Relaxed structures from a DFT study of Mo on Si's site at the Si core of the Frank partial of vacancy type in SiC (P63mc)

They can include metastable forms and reference structures, such as a clean host or a free molecule. Learned potentials proposed many of the starting structures, and made any amorphous part.

The defect in the dipole's cell (C360MoSi359, charge +1, net moment 1 μB), relaxed in r2SCAN:
720
Lattice="15.9459 -19.0004 0.0069 16.0182 19.0004 0.1043 0 0 12.3107" pbc="T T T"
C 15.935 -9.075 0.031
Si 19.472 -8.436 0.048
C 14.195 -6.49 0.05
C 21.252 -8.995 0.052
Si 24.797 -8.042 0.065
C 19.479 -6.546 0.069
Si 15.98 -5.931 0.066
Si 21.232 -5.869 0.071
C 16.03 -4.06 0.1
C 21.248 -4 0.088
C 10.71 -3.708 0.066
Si 17.792 -3.438 0.104
Si 12.549 -3.337 0.1
C 17.872 -1.564 0.139
Si 21.333 -0.914 0.124
C 8.989 2.864 0.119
C 19.48 3.427 0.14
Si 21.23 4.006 0.125
Si 16.026 4.059 0.145
C 10.688 5.605 0.115
Si 7.118 5.746 0.066
C 16.008 5.932 0.119
C 21.27 5.86 0.099
Si 12.456 6.375 0.117
Si 17.767 6.575 0.11
C 7.126 7.655 0.065
C 12.467 8.254 0.096
C 17.767 8.466 0.089
Si 10.659 8.68 0.087
Si 15.99 9.08 0.09
C 10.662 10.564 0.067
C 12.693 -1.511 0.181
Si 10.981 -0.87 0.232
Si 16.129 -0.935 0.152
C 16.121 0.931 0.18
C 21.239 0.915 0.246
Si 14.385 1.551 0.2
Si 19.51 1.558 0.191
C 14.291 3.41 0.157
Si 10.733 3.745 0.152
C 11.044 0.918 0.29
Si 9.224 1.023 0.396
Si 6.357 0.231 1.224
C 4.494 -0.356 1.348
C 25.248 0.455 1.292
C 7.999 -3.317 1.407
C 2.629 -2.901 1.448
Si 4.459 -2.305 1.421
Si 0.796 0.326 1.432
C 16.784 -16.752 1.474
C 18.618 -14.2 1.522
C 13.231 -14.041 1.505
Si 15.032 -13.488 1.516
Si 20.407 -13.518 1.549
C 15.04 -11.571 1.544
C 9.727 -11.108 1.521
Si 13.284 -10.825 1.538
C 7.944 -8.388 1.503
Si 11.513 -8.149 1.54
C 6.165 -5.674 1.478
Si 7.97 -5.223 1.463
Si 24.188 -1.14 1.497
C 30.895 -0.305 1.549
Si 27.222 0.553 1.514
C 6.35 2.286 1.48
Si 2.667 2.879 1.472
C 20.401 -11.587 1.575
Si 18.607 -10.996 1.562
C 18.598 -9.095 1.581
C 13.264 -8.934 1.556
C 23.924 -8.745 1.602
Si 16.829 -8.457 1.577
Si 22.117 -8.305 1.596
C 16.844 -6.567 1.602
C 22.118 -6.432 1.608
C 11.519 -6.267 1.557
Si 18.608 -5.937 1.611
Si 13.338 -5.833 1.591
Si 23.863 -5.708 1.601
C 18.647 -4.063 1.638
C 13.398 -3.984 1.635
C 23.842 -3.875 1.599
Si 15.181 -3.418 1.645
Si 20.394 -3.405 1.635
Si 9.818 -3.011 1.608
Si 25.507 -2.981 1.588
C 29.111 -2.932 1.576
C 27.366 2.518 1.57
Si 29.194 3.029 1.582
Si 8.038 3.307 1.632
Si 23.86 3.767 1.584
C 8.029 5.218 1.618
C 23.93 5.624 1.599
Si 25.748 5.992 1.607
Si 9.776 6.096 1.645
Si 20.411 6.514 1.639
C 9.796 7.982 1.628
Si 7.981 8.373 1.606
C 15.122 8.424 1.633
C 20.416 8.393 1.621
Si 23.993 8.722 1.612
Si 13.328 8.941 1.63
Si 18.654 9.08 1.624
C 13.319 10.842 1.61
C 18.641 10.978 1.607
Si 11.511 11.296 1.604
Si 22.202 11.417 1.603
Si 16.858 11.634 1.605
C 11.496 13.216 1.593
C 16.842 13.557 1.587
Si 13.221 14.086 1.586
Si 18.64 14.174 1.579
Si 14.977 16.754 1.563
C 15.278 -1.554 1.69
C 20.493 -1.543 1.67
Si 13.549 -0.915 1.718
Si 18.725 -0.935 1.682
C 18.684 0.929 1.727
Si 16.947 1.564 1.718
C 11.678 3.321 1.703
C 16.89 3.44 1.687
C 22.069 3.368 1.661
Si 13.408 3.99 1.692
Si 18.632 4.062 1.678
C 13.371 5.842 1.66
C 18.638 5.935 1.652
Si 15.123 6.538 1.654
C 9.951 -1.18 1.8
C 13.568 0.927 1.75
Si 11.828 1.507 1.804
Si 22.103 1.525 1.792
C 8.765 -0.069 2.044
C 7.283 -0.559 2.611
Si 7.182 -2.509 2.901
Si 3.57 0.307 2.92
C 14.043 -16.691 3.013
Si 15.879 -16.095 3.019
Si 12.378 -13.305 3.049
Si 8.846 -7.849 3.042
C 8.832 -5.95 3.02
Si 5.314 -4.946 3.009
C 5.346 -3.002 2.97
C 1.721 -0.324 2.96
Mo 24.452 1.021 2.968
C 3.588 2.238 3.002
Si 5.406 2.908 3.028
C 15.913 -14.172 3.051
Si 17.714 -13.555 3.064
C 17.716 -11.636 3.094
C 12.379 -11.392 3.072
Si 15.942 -10.97 3.088
Si 21.264 -10.885 3.122
Si 10.634 -10.573 3.062
C 15.935 -9.074 3.109
C 21.252 -8.994 3.129
C 10.598 -8.682 3.072
Si 14.177 -8.368 3.101
Si 19.473 -8.434 3.126
Si 24.797 -8.041 3.141
C 14.196 -6.49 3.127
C 19.483 -6.542 3.147
C 24.798 -6.163 3.139
Si 15.981 -5.931 3.144
Si 10.661 -5.572 3.095
Si 26.522 -5.273 3.136
C 10.709 -3.708 3.143
Si 23 -3.314 3.145
C 26.493 -3.326 3.13
Si 28.169 -2.335 3.112
C 23.191 -1.365 3.134
C 28.064 -0.267 3.069
Si 29.978 0.36 3.088
C 24.688 3.053 3.117
Si 26.542 3.296 3.125
C 5.383 4.872 3.08
C 26.595 5.227 3.143
Si 7.117 5.746 3.144
Si 23.074 6.323 3.144
C 7.126 7.655 3.142
C 23.077 8.198 3.149
C 10.661 10.565 3.144
C 21.304 10.847 3.144
C 15.974 10.983 3.148
Si 14.175 11.552 3.145
Si 19.539 11.588 3.142
C 14.148 13.495 3.128
C 19.529 13.508 3.122
Si 15.931 14.188 3.123
C 15.905 16.118 3.103
Si 17.731 16.751 3.089
Si 21.237 -5.863 3.15
C 16.031 -4.059 3.178
C 21.261 -3.987 3.169
Si 17.793 -3.438 3.182
Si 12.548 -3.337 3.178
C 17.875 -1.563 3.218
Si 16.131 -0.935 3.231
Si 21.349 -0.907 3.211
C 8.989 2.864 3.196
C 14.292 3.41 3.236
C 19.484 3.427 3.22
Si 10.733 3.745 3.23
Si 21.238 3.995 3.207
Si 16.028 4.059 3.224
C 10.688 5.605 3.192
C 16.009 5.932 3.197
C 21.274 5.851 3.179
Si 12.456 6.375 3.194
Si 17.767 6.575 3.188
C 12.467 8.255 3.173
C 17.767 8.466 3.167
Si 10.658 8.681 3.164
Si 21.321 8.957 3.156
Si 15.99 9.08 3.167
C 12.692 -1.511 3.259
Si 10.981 -0.87 3.31
C 16.125 0.931 3.261
C 21.256 0.922 3.32
Si 14.387 1.551 3.279
Si 19.516 1.562 3.27
C 11.044 0.918 3.368
Si 9.223 1.023 3.474
Si 6.357 0.231 4.301
C 4.494 -0.356 4.426
Si 7.97 -5.223 4.541
C 7.999 -3.317 4.484
C 2.629 -2.9 4.526
Si 4.459 -2.305 4.498
Si 0.797 0.326 4.51
Si 2.668 2.879 4.55
C 16.785 -16.752 4.552
C 18.618 -14.199 4.599
C 13.232 -14.041 4.584
Si 15.033 -13.488 4.594
Si 20.407 -13.518 4.626
C 15.04 -11.571 4.621
C 9.729 -11.106 4.598
Si 18.607 -10.996 4.64
Si 13.283 -10.826 4.615
C 13.264 -8.934 4.633
C 7.944 -8.388 4.58
Si 11.512 -8.149 4.617
C 11.519 -6.267 4.634
C 6.165 -5.673 4.555
C 30.9 -0.305 4.629
Si 27.256 0.527 4.62
C 6.35 2.286 4.558
Si 14.979 16.755 4.641
C 20.401 -11.587 4.652
C 18.598 -9.095 4.658
C 23.924 -8.745 4.679
Si 16.829 -8.457 4.654
Si 22.117 -8.306 4.673
C 16.845 -6.567 4.679
C 22.118 -6.433 4.687
Si 18.609 -5.937 4.689
Si 13.338 -5.833 4.668
Si 23.864 -5.712 4.68
C 18.649 -4.062 4.714
C 13.398 -3.984 4.712
C 23.847 -3.882 4.682
Si 15.181 -3.419 4.722
Si 20.396 -3.403 4.716
Si 9.817 -3.011 4.686
Si 25.513 -2.996 4.679
C 29.114 -2.933 4.654
C 20.499 -1.54 4.749
Si 24.234 -1.136 4.715
C 25.356 0.371 4.666
C 27.373 2.511 4.66
Si 29.197 3.028 4.665
Si 8.038 3.307 4.709
Si 23.867 3.79 4.667
C 8.029 5.218 4.695
C 23.931 5.636 4.677
C 13.37 5.842 4.737
C 18.639 5.934 4.73
Si 25.751 5.996 4.684
Si 9.776 6.096 4.723
Si 15.123 6.538 4.732
Si 20.412 6.512 4.717
C 9.796 7.982 4.706
Si 7.981 8.373 4.683
C 15.122 8.424 4.71
C 20.417 8.392 4.698
Si 23.993 8.723 4.688
Si 13.328 8.941 4.708
Si 18.654 9.08 4.701
C 13.318 10.843 4.687
C 18.642 10.978 4.685
Si 11.511 11.297 4.681
Si 22.202 11.417 4.68
Si 16.858 11.634 4.683
C 11.496 13.217 4.669
C 16.842 13.557 4.664
Si 13.221 14.086 4.664
Si 18.64 14.175 4.657
C 15.278 -1.554 4.767
Si 13.549 -0.916 4.796
Si 18.73 -0.936 4.759
C 13.568 0.926 4.828
C 18.701 0.929 4.809
Si 16.957 1.564 4.798
C 11.679 3.321 4.78
C 16.894 3.44 4.765
C 22.084 3.361 4.753
Si 13.408 3.99 4.77
Si 18.636 4.061 4.758
C 9.95 -1.18 4.878
Si 11.828 1.506 4.881
Si 22.159 1.521 4.868
C 8.765 -0.069 5.122
C 7.283 -0.559 5.688
C 5.346 -3.002 6.047
Si 7.181 -2.509 5.979
C 1.721 -0.324 6.039
Si 3.57 0.307 5.998
Si 24.554 1.261 6.047
C 14.047 -16.692 6.094
Si 15.88 -16.095 6.098
C 15.914 -14.172 6.128
Si 17.715 -13.555 6.142
Si 12.382 -13.3 6.127
Si 10.635 -10.57 6.14
C 10.599 -8.68 6.149
Si 8.846 -7.849 6.119
C 8.832 -5.95 6.097
Si 5.314 -4.946 6.087
C 3.588 2.238 6.08
Si 5.406 2.908 6.105
C 17.717 -11.636 6.171
C 12.38 -11.389 6.151
Si 15.942 -10.969 6.166
Si 21.264 -10.885 6.199
C 15.935 -9.074 6.186
C 21.252 -8.995 6.206
Si 14.177 -8.368 6.178
Si 19.472 -8.435 6.203
Si 24.798 -8.043 6.219
C 14.195 -6.49 6.204
C 19.48 -6.546 6.225
C 24.8 -6.167 6.217
Si 15.981 -5.931 6.221
Si 21.233 -5.869 6.229
Si 10.66 -5.572 6.172
Si 26.525 -5.274 6.218
C 21.252 -3.999 6.247
C 10.709 -3.708 6.221
Si 22.987 -3.326 6.229
C 26.501 -3.337 6.215
Si 28.174 -2.337 6.194
C 23.148 -1.427 6.224
C 28.099 -0.273 6.162
Si 29.985 0.357 6.175
C 24.688 3.083 6.198
Si 26.551 3.322 6.207
C 5.383 4.872 6.158
C 26.597 5.239 6.221
Si 7.118 5.746 6.221
Si 23.072 6.332 6.223
C 7.126 7.655 6.22
C 23.076 8.204 6.226
C 17.767 8.466 6.244
Si 10.659 8.68 6.242
Si 21.32 8.959 6.233
Si 15.99 9.08 6.245
C 10.662 10.565 6.222
C 21.304 10.848 6.222
C 15.974 10.983 6.226
Si 14.175 11.551 6.223
Si 19.538 11.589 6.22
C 14.148 13.495 6.206
C 19.529 13.508 6.2
Si 15.931 14.188 6.201
C 15.905 16.118 6.182
Si 17.732 16.751 6.168
C 16.031 -4.06 6.255
Si 17.793 -3.438 6.259
Si 12.548 -3.337 6.255
C 17.875 -1.564 6.293
C 12.691 -1.512 6.336
Si 16.131 -0.935 6.307
Si 21.357 -0.914 6.298
C 16.127 0.93 6.336
C 8.989 2.864 6.274
C 14.293 3.41 6.312
C 19.492 3.425 6.299
Si 10.732 3.745 6.307
Si 21.244 3.996 6.293
Si 16.029 4.059 6.301
C 10.688 5.605 6.27
C 16.009 5.932 6.274
C 21.275 5.853 6.257
Si 12.456 6.375 6.272
Si 17.767 6.575 6.266
C 12.467 8.254 6.251
Si 10.98 -0.87 6.387
C 11.043 0.918 6.445
C 21.311 0.92 6.408
Si 14.388 1.551 6.355
Si 19.551 1.558 6.35
Si 9.223 1.023 6.551
Si 6.357 0.231 7.379
C 4.494 -0.356 7.504
C 16.786 -16.752 7.631
C 6.165 -5.673 7.633
Si 7.97 -5.223 7.618
C 7.999 -3.317 7.562
C 2.629 -2.9 7.604
Si 4.459 -2.305 7.576
Si 0.798 0.325 7.59
C 25.284 0.446 7.597
C 6.35 2.286 7.635
Si 2.668 2.879 7.628
C 18.618 -14.199 7.677
C 13.233 -14.039 7.661
Si 15.033 -13.487 7.672
Si 20.407 -13.518 7.704
C 15.041 -11.57 7.699
C 20.401 -11.587 7.73
C 9.73 -11.099 7.676
Si 18.607 -10.996 7.717
Si 13.285 -10.824 7.693
C 18.597 -9.096 7.736
C 13.264 -8.932 7.71
Si 16.828 -8.458 7.732
C 7.944 -8.386 7.658
Si 11.512 -8.148 7.695
C 11.519 -6.266 7.712
Si 13.338 -5.833 7.745
C 29.115 -2.935 7.735
Si 24.231 -1.112 7.733
C 30.905 -0.306 7.711
Si 27.213 0.526 7.677
C 27.369 2.517 7.734
Si 29.194 3.028 7.741
C 11.497 13.213 7.749
C 16.842 13.557 7.742
Si 13.221 14.085 7.743
Si 18.64 14.175 7.735
Si 14.98 16.754 7.721
C 23.924 -8.747 7.757
Si 22.117 -8.308 7.751
C 16.843 -6.568 7.757
C 22.117 -6.438 7.764
Si 18.608 -5.938 7.767
Si 23.865 -5.717 7.759
C 18.645 -4.063 7.792
C 13.398 -3.984 7.79
C 23.846 -3.895 7.76
Si 15.18 -3.419 7.799
Si 20.392 -3.405 7.793
Si 9.817 -3.011 7.763
Si 25.501 -2.983 7.756
C 15.277 -1.554 7.843
C 20.488 -1.541 7.826
Si 18.727 -0.936 7.836
Si 8.038 3.307 7.787
C 16.894 3.44 7.841
C 22.087 3.365 7.836
Si 23.87 3.81 7.752
Si 13.408 3.99 7.846
Si 18.636 4.06 7.835
C 8.029 5.218 7.773
C 23.93 5.65 7.752
C 13.37 5.842 7.815
C 18.639 5.934 7.807
Si 25.752 6.006 7.764
Si 9.776 6.096 7.8
Si 15.123 6.538 7.809
Si 20.411 6.514 7.794
C 9.796 7.981 7.783
Si 7.982 8.373 7.761
C 15.122 8.424 7.788
C 20.416 8.394 7.775
Si 23.993 8.727 7.766
Si 13.329 8.94 7.786
Si 18.654 9.081 7.779
C 13.319 10.842 7.765
C 18.641 10.978 7.762
Si 11.511 11.295 7.76
Si 22.202 11.418 7.758
Si 16.858 11.634 7.761
Si 13.549 -0.916 7.872
C 13.568 0.926 7.903
C 18.705 0.929 7.879
Si 16.96 1.564 7.87
C 11.678 3.321 7.857
C 9.951 -1.18 7.955
Si 11.827 1.506 7.958
Si 22.17 1.522 8.006
C 8.765 -0.069 8.2
C 7.283 -0.559 8.766
Si 24.476 1.282 9.036
C 5.347 -3.002 9.125
Si 7.182 -2.509 9.056
C 1.722 -0.324 9.118
Si 3.57 0.306 9.077
C 14.043 -16.692 9.17
Si 15.878 -16.096 9.175
C 15.913 -14.172 9.206
Si 17.714 -13.555 9.22
Si 12.382 -13.297 9.205
C 17.716 -11.637 9.249
C 12.382 -11.386 9.228
Si 15.942 -10.97 9.244
Si 10.637 -10.568 9.218
C 10.599 -8.678 9.228
Si 8.846 -7.848 9.197
C 8.832 -5.95 9.175
Si 5.314 -4.946 9.165
C 28.07 -0.272 9.228
Si 29.971 0.356 9.246
C 3.588 2.238 9.158
Si 5.406 2.909 9.183
C 5.383 4.872 9.236
Si 17.732 16.751 9.246
Si 21.264 -10.886 9.277
C 15.934 -9.075 9.264
C 21.252 -8.996 9.285
Si 14.177 -8.367 9.257
Si 19.472 -8.436 9.281
Si 24.799 -8.045 9.298
C 14.195 -6.49 9.282
C 19.48 -6.547 9.302
C 24.801 -6.172 9.296
Si 15.979 -5.931 9.299
Si 21.233 -5.869 9.305
Si 10.661 -5.572 9.25
Si 26.523 -5.273 9.295
C 16.029 -4.06 9.333
C 21.251 -4 9.323
C 10.71 -3.708 9.299
Si 17.79 -3.438 9.336
Si 12.549 -3.337 9.333
Si 22.987 -3.322 9.295
C 26.495 -3.339 9.291
Si 28.164 -2.336 9.269
C 23.148 -1.423 9.277
C 24.693 3.099 9.266
Si 26.544 3.328 9.28
C 26.6 5.246 9.298
C 10.688 5.605 9.347
Si 7.118 5.746 9.299
C 21.272 5.857 9.334
Si 23.07 6.338 9.3
Si 12.456 6.374 9.349
Si 17.767 6.575 9.342
C 7.127 7.655 9.298
C 23.075 8.208 9.304
C 12.468 8.253 9.329
C 17.767 8.466 9.321
Si 10.66 8.679 9.32
Si 21.32 8.962 9.311
Si 15.99 9.08 9.322
C 10.663 10.562 9.3
C 21.303 10.85 9.299
C 15.974 10.983 9.303
Si 14.175 11.551 9.301
Si 19.538 11.589 9.298
C 14.148 13.494 9.284
C 19.529 13.509 9.277
Si 15.931 14.188 9.279
C 15.906 16.117 9.261
C 17.869 -1.564 9.369
C 12.692 -1.511 9.414
Si 16.128 -0.935 9.383
Si 21.35 -0.914 9.371
C 16.125 0.93 9.409
Si 14.387 1.551 9.43
Si 19.53 1.556 9.431
C 8.989 2.864 9.352
C 14.291 3.41 9.389
C 19.486 3.425 9.377
Si 10.733 3.745 9.384
Si 21.238 4 9.367
Si 16.027 4.059 9.377
C 16.008 5.932 9.351
Si 10.981 -0.87 9.465
C 11.044 0.918 9.523
C 21.267 0.917 9.498
Si 9.223 1.023 9.629
Si 6.357 0.231 10.457
C 7.999 -3.317 10.64
C 4.494 -0.356 10.582
C 25.251 0.458 10.604
C 16.784 -16.753 10.708
C 13.232 -14.039 10.738
Si 15.032 -13.488 10.749
C 7.944 -8.387 10.736
C 6.165 -5.673 10.711
Si 7.97 -5.223 10.696
C 2.629 -2.901 10.682
Si 4.459 -2.305 10.654
Si 0.795 0.325 10.666
Si 27.184 0.534 10.737
C 6.35 2.286 10.713
Si 2.667 2.879 10.705
C 18.618 -14.2 10.755
Si 20.407 -13.518 10.782
C 15.04 -11.571 10.777
C 20.401 -11.587 10.808
C 9.73 -11.099 10.754
Si 18.607 -10.997 10.795
Si 13.285 -10.823 10.771
C 18.597 -9.096 10.814
C 13.264 -8.932 10.789
C 23.924 -8.746 10.835
Si 16.828 -8.458 10.81
Si 22.117 -8.308 10.828
Si 11.512 -8.148 10.773
C 16.842 -6.568 10.835
C 22.117 -6.437 10.841
C 11.519 -6.267 10.79
Si 18.606 -5.939 10.843
Si 13.338 -5.833 10.823
Si 23.865 -5.716 10.834
C 23.844 -3.894 10.832
Si 9.818 -3.011 10.841
Si 25.497 -2.98 10.829
C 29.112 -2.933 10.811
Si 24.225 -1.107 10.776
C 30.895 -0.307 10.785
C 27.363 2.519 10.808
Si 29.189 3.027 10.816
Si 23.867 3.813 10.816
C 23.929 5.652 10.827
Si 25.752 6.005 10.84
Si 7.981 8.373 10.839
Si 23.993 8.725 10.845
C 13.319 10.841 10.843
C 18.641 10.979 10.84
Si 11.511 11.295 10.837
Si 22.202 11.418 10.836
Si 16.858 11.634 10.839
C 11.497 13.213 10.826
C 16.842 13.557 10.82
Si 13.22 14.085 10.82
Si 18.64 14.175 10.812
Si 14.976 16.754 10.797
C 18.642 -4.065 10.869
C 13.398 -3.984 10.868
Si 15.181 -3.419 10.877
Si 20.388 -3.407 10.866
C 15.278 -1.554 10.922
C 20.478 -1.546 10.897
Si 18.719 -0.936 10.91
Si 16.947 1.565 10.948
Si 8.038 3.307 10.865
C 11.678 3.321 10.935
C 16.889 3.441 10.919
C 22.081 3.37 10.908
Si 13.408 3.99 10.924
Si 18.63 4.062 10.91
C 8.029 5.218 10.851
C 13.371 5.842 10.893
C 18.637 5.936 10.884
Si 9.776 6.096 10.878
Si 15.123 6.538 10.887
Si 20.41 6.517 10.87
C 9.796 7.981 10.861
C 15.123 8.424 10.866
C 20.416 8.396 10.853
Si 13.329 8.94 10.863
Si 18.653 9.081 10.857
C 9.951 -1.18 11.033
Si 13.549 -0.915 10.95
C 13.568 0.927 10.981
C 18.683 0.928 10.956
Si 11.828 1.506 11.036
Si 22.138 1.526 11.069
C 8.766 -0.069 11.277
C 7.284 -0.559 11.844
Si 24.425 1.293 12.038
Si 7.182 -2.509 12.134
C 14.042 -16.692 12.246
Si 5.314 -4.946 12.242
C 5.347 -3.002 12.203
C 1.721 -0.324 12.194
Si 3.57 0.306 12.154
C 3.587 2.238 12.235
Si 15.878 -16.096 12.252
C 15.913 -14.173 12.284
Si 17.714 -13.555 12.297
Si 12.38 -13.299 12.281
C 17.716 -11.636 12.327
C 12.381 -11.387 12.306
Si 15.942 -10.97 12.321
Si 10.635 -10.571 12.297
C 10.599 -8.681 12.306
Si 14.177 -8.368 12.335
Si 8.846 -7.849 12.275
C 8.832 -5.95 12.253
Si 10.661 -5.572 12.328
Si 28.162 -2.337 12.344
C 23.126 -1.424 12.326
C 28.052 -0.27 12.298
Si 29.97 0.359 12.321
Si 5.406 2.908 12.261
C 24.69 3.093 12.329
Si 26.537 3.325 12.349
C 5.383 4.872 12.313
C 15.905 16.118 12.337
Si 17.731 16.751 12.323
Si 21.264 -10.885 12.355
C 24.799 -6.166 12.375
Si 26.523 -5.274 12.37
Si 22.979 -3.325 12.36
C 26.495 -3.338 12.363
C 26.598 5.242 12.375
Si 23.072 6.327 12.379
C 23.076 8.201 12.384
Si 21.32 8.959 12.389
C 21.304 10.848 12.377
C 15.974 10.983 12.381
Si 14.175 11.551 12.378
Si 19.538 11.588 12.375
C 14.148 13.494 12.361
C 19.529 13.508 12.355
Si 15.931 14.188 12.356
